## Cd2CuInSe4 in Cm, #8, neutral antisite Cu on the Cd sublattice (site 1 of 2), 32-atom cell, chemical potentials of the pure elements
r²SCAN results
formation energy E_f: 1.2 eV

## Sr2Pd4Ga3Al in P-4m2, neutral Pd-on-Ga antisite (4-fold site), 40-atom cell, from the pure elements
r²SCAN results
formation energy E_f: 0.4 eV

## Ba3Cl2Si in Immm, #71, neutral vacant Cl site, 30-atom cell, chemical potentials of the pure elements
PET-OMat-S (machine-learned potential) results
formation energy E_f: 4.4 eV

## Cu3Ni in C2/m, #12, neutral vacant Cu site (site 1 of 3), Ni-rich limit, 32-atom supercell
PBEsol results
formation energy E_f: 1.6 eV

## CdMgO3Zn in P63mc, #186, neutral native Zn interstitial, 48-atom cell, chemical potentials of the pure elements
r2SCAN+D3(BJ) results
formation energy E_f: 2.2 eV

## AsBeNa in P63/mmc, #194, neutral vacant As site, 54-atom cell, chemical potentials of the pure elements
r²SCAN results
formation energy E_f: 5.1 eV

## Co2Cu5Ni in Pmm2, #25, neutral antisite Cu on the Co sublattice (site 2 of 2), 32-atom cell, chemical potentials of the pure elements
r2SCAN+rVV10 results
formation energy E_f: 0.0 eV

## La2Ni4GeSi3 in P-4m2, neutral Si vacancy (4-fold site), 30-atom cell, from the pure elements
MACE-MPA-0 (machine-learned potential) results
formation energy E_f: 1.7 eV

## Hf3Co2Zn3 in P31m, neutral Co vacancy, 24-atom cell, from the pure elements
r²SCAN results
formation energy E_f: 0.7 eV

## Pd3AgCu2 in P4/mmm, neutral Pd vacancy (8-fold site), 24-atom cell, from the pure elements
PBEsol results
formation energy E_f: 1.4 eV

## Au8Ga2Mg in P-1, #2, neutral native Ga interstitial, 33-atom cell, chemical potentials of the pure elements
MACE-MPA-0 (machine-learned potential) results
formation energy E_f: 0.3 eV

## Cd2Mg2S3Te in R3m, #160, neutral vacant Cd site (site 1 of 2), 32-atom cell, chemical potentials of the pure elements
PET-OMat-S (machine-learned potential) results
formation energy E_f: 3.2 eV

## aluminum monoxycarbide in I-42d, #122, neutral H interstitial, 32-atom cell, chemical potentials of the pure elements
PBEsol results
formation energy E_f: 1.6 eV

## Mo5Nb2V5 in C2/m, #12, neutral antisite Mo on the Nb sublattice, 36-atom cell, chemical potentials of the pure elements
r²SCAN results
formation energy E_f: -0.2 eV

## La2NiTiO6 in R-3, neutral Ni-on-La antisite, 30-atom cell, from the pure elements
r²SCAN results
remark: not the ground state
formation energy E_f: 9.1 eV

## Al3Mg2Rh in P63/mmc, #194, neutral antisite Al on the Rh sublattice, 36-atom cell, chemical potentials of the pure elements
PBEsol results
formation energy E_f: 2.2 eV

## Ca2Cu2PAs in P-6m2, neutral P vacancy, 24-atom cell, from the pure elements
r²SCAN results
formation energy E_f: 4.2 eV

## Mn4C in Pm-3m, neutral Mn vacancy (14-fold site), 40-atom cell, C-rich
r2SCAN+rVV10 results
formation energy E_f: 2.0 eV

## GaIn4N6Sc in Cm, #8, neutral antisite Sc on the In sublattice (site 3 of 4), 36-atom cell, chemical potentials of the pure elements
r²SCAN results
formation energy E_f: -3.6 eV

## Mg3Zr in P4/mmm, neutral H interstitial, 32-atom cell, Zr-rich
vdW-DF-C09 results
remark: doubtful: it includes the strain energy of another functional's geometry
formation energy E_f: -0.9 eV

## SrLaAg2Ge2 in P-3m1, neutral Ag vacancy, 24-atom cell, from the pure elements
BLYP results
remark: doubtful: it includes the strain energy of another functional's geometry
formation energy E_f: 0.7 eV

## LaRhGa3 in I4mm, neutral Ga-on-Rh antisite, 25-atom cell, from the pure elements
PET-OMat-S (machine-learned potential) results
formation energy E_f: 0.5 eV

## Al3As3Ga4P4 in Imm2, #44, neutral vacant Ga site (site 3 of 4), 28-atom cell, chemical potentials of the pure elements
r²SCAN results
formation energy E_f: 4.3 eV

## Rh2PtIn in P4/mmm, neutral Pt-on-Rh antisite, 32-atom cell, from the pure elements
r²SCAN results
formation energy E_f: -0.3 eV

## C5Ti3WZr in R3m, #160, neutral antisite W on the Zr sublattice, 40-atom cell, chemical potentials of the pure elements
TM results
remark: doubtful: it includes the strain energy of another functional's geometry
formation energy E_f: 1.3 eV

## C4NNb5 in R-3m, #166, neutral vacant C site (site 2 of 2), 40-atom cell, chemical potentials of the pure elements
r2SCAN+rVV10 results
formation energy E_f: 0.6 eV

## Al5Co6Ti in Cmmm, #65, neutral vacant Al site (site 3 of 3), 36-atom cell, chemical potentials of the pure elements
HSE06 results
remark: doubtful: it includes the strain energy of another functional's geometry
formation energy E_f: 2.6 eV

## Sr5Tl3 in Fmmm, #69, neutral vacant Tl site (site 1 of 3), Tl-rich limit, 32-atom supercell
PBEsol results
formation energy E_f: 1.3 eV

## InSe3Y in P3m1, #156, neutral H interstitial, 35-atom cell, chemical potentials of the pure elements
rVV10 results
remark: doubtful
formation energy E_f: 1.1 eV

## C6Hf2Nb3Ta in P-3m1, #164, neutral vacant C site (next to 6 Nb), 48-atom cell, chemical potentials of the pure elements
r2SCAN+SOC results
remark: doubtful
formation energy E_f: 0.3 eV

## V3Te2 in I4/mmm, neutral V vacancy (9-fold site), 25-atom cell, Te-rich
LDA results
remark: doubtful: it includes the strain energy of another functional's geometry
formation energy E_f: 1.5 eV

## C3OSc8 in R-3m, #166, neutral native C interstitial, 48-atom cell, chemical potentials of the pure elements
r²SCAN results
formation energy E_f: -2.0 eV